Relaxed structures from a DFT study of the reaction Si3H8* → SiH3SiH2* + SiH3* on Si-terminated PtSi(011) (axes b < a < c) precovered with 4.4 PF3 per nm²

They can include metastable forms and reference structures, such as a clean host or a free molecule. Learned potentials proposed many of the starting structures, and made any amorphous part.

A slab (F21P7Pt48Si48), relaxed in rev-vdW-DF2 with the first 48 atoms held:
124
Lattice="13.2958 0 0 -5.9615 11.8844 0 0 0 27.5" pbc="T T F"
Si 6.135 1.099 6
Si 12.101 1.52 6
Si 1.321 4.07 6
Si 7.286 4.491 6
Si -3.494 7.041 6
Si 2.472 7.462 6
Si 4.988 10.012 6
Si -2.342 10.433 6
Pt 3.877 0.831 6.859
Pt 8.06 2.352 6.859
Pt -0.938 3.802 6.859
Pt 3.245 5.323 6.859
Pt 7.544 6.773 6.859
Pt -1.569 8.294 6.859
Pt 2.729 9.744 6.859
Pt 6.912 11.265 6.859
Pt 10.164 0.376 7.21
Pt 1.167 1.826 7.21
Pt 5.35 3.347 7.21
Pt 9.648 4.797 7.21
Pt 0.535 6.318 7.21
Pt 4.834 7.768 7.21
Pt -4.279 9.289 7.21
Pt 0.019 10.739 7.21
Si 7.906 0.108 8.069
Si 10.422 2.658 8.069
Si 3.091 3.079 8.069
Si 5.607 5.629 8.069
Si -1.723 6.051 8.069
Si 0.793 8.601 8.069
Si 6.758 9.022 8.069
Si -4.021 11.572 8.069
Si 4.608 0.151 9.099
Si 7.124 2.701 9.099
Si -0.206 3.122 9.099
Si 2.31 5.672 9.099
Si 8.275 6.093 9.099
Si -2.505 8.643 9.099
Si 3.461 9.065 9.099
Si 5.977 11.615 9.099
Pt 0.567 0.984 9.958
Pt 4.866 2.433 9.958
Pt 9.049 3.955 9.958
Pt 0.051 5.405 9.958
Pt 4.234 6.926 9.958
Pt 8.533 8.376 9.958
Pt -0.58 9.897 9.958
Pt 3.719 11.347 9.958
Pt 6.966 0.501 10.252
Pt 11.179 1.943 10.255
Pt 2.151 3.488 10.28
Pt 6.328 4.918 10.287
Pt -2.658 6.45 10.276
Pt 1.522 7.894 10.277
Pt 5.818 9.428 10.285
Pt -3.293 10.866 10.279
Si 2.882 1.305 11.008
Si -1.927 4.267 11.02
Si 6.553 7.242 11.009
Si 1.738 10.204 11.03
Si 8.967 1.621 11.153
Si 4.114 4.606 11.299
Si -0.703 7.584 11.285
Si 7.774 10.561 11.288
Si 0.772 4.554 12.246
Si 9.275 7.523 12.239
Si -0.385 1.097 12.326
Si 5.58 1.618 12.26
Si 8.07 4.071 12.288
Si 3.264 7.047 12.301
Si -1.554 10.001 12.303
Si 4.451 10.5 12.261
Pt 1.619 2.397 12.909
Pt 10.1 5.349 12.902
Pt 5.292 8.32 12.907
Pt 0.435 11.298 12.875
Pt 3.626 0.303 13.005
Pt 10.551 0.863 13.04
Pt -1.196 3.268 13.026
Pt 7.318 6.231 13
Pt 0.899 6.791 13.038
Pt 2.5 9.227 13.048
Pt -3.922 9.762 13.048
Pt 5.706 3.837 13.146
Pt 7.907 1.865 13.275
Pt 3.143 4.93 13.665
Pt -1.672 7.88 13.653
Pt 6.807 10.855 13.677
Si 7.446 8.427 14.141
Si 2.551 11.471 14.143
Si 3.777 2.49 14.171
Si 9.917 3.163 14.161
Si -1.042 5.452 14.165
Si 1.578 0.291 14.267
Si 5.256 6.217 14.253
Si 0.43 9.227 14.267
P 2.457 5.296 15.795
P -2.369 8.1 15.795
P 6.056 11.076 15.802
P 2.699 1.404 16.211
F 1.935 6.711 16.219
P 6.43 7.252 16.216
P 1.403 10.582 16.191
F 11.311 0.499 16.283
P 11.1 4.155 16.305
F -3.464 7.097 16.304
F -3.014 9.431 16.3
F 4.978 10.042 16.288
F 1.291 4.417 16.368
F -1.139 3.004 16.564
F 3.5 0.145 16.733
F 7.152 5.91 16.662
F 3.511 5.098 16.93
F -1.295 7.916 16.917
F 2.185 9.439 16.956
F 0.023 10.601 17.006
F 7.099 10.931 16.956
F 1.986 11.804 17.068
F 1.403 1.384 17.152
F 3.441 2.449 17.194
F 5.167 7.298 17.195
F 7.291 8.192 17.211
F 9.951 3.662 17.303
F -1.608 5.208 17.365
